Simulation summary

sodium cobalt manganese sulfide Na3CoMn3S8 in R-3m by DFT-r2SCAN -> nearest neighbours (Co–S) 2.30 Å, nearest neighbours (Mn–S) 2.42 Å, nearest neighbours (Na–S) 2.82 Å
Zr8O2N in P-3m1 by DFT-r2SCAN -> permittivity at 633 nm (ε1) 0.69, permittivity at 633 nm (ε2) 21
scandium iridium germanide Sc6Ir5Ge in Immm by DFT-r2SCAN -> mean Bader charge (Sc) 1.62 e, mean Bader charge (Ir) -1.74 e, mean Bader charge (Ge) -1.02 e
silver magnesium tin selenide AgMgSn2Se4 in P2/m by DFT-r2SCAN -> mean Bader basin volume (Ag) 19.7 Å³, mean Bader basin volume (Mg) 6.4 Å³, mean Bader basin volume (Sn) 21.6 Å³, mean Bader basin volume (Se) 29.9 Å³